Calculations on MoO2Cl/Mo(321) with RPBE//rev-vdW-DF2 (remark: the same calculation in rev-vdW-DF2 missed its lab check) yield an adsorption energy, with more negative values meaning stronger binding of -4.86 eV and an E_f (vs. Mo(s), HCl(g), H2O(g), H2(g)) of -3.56 eV.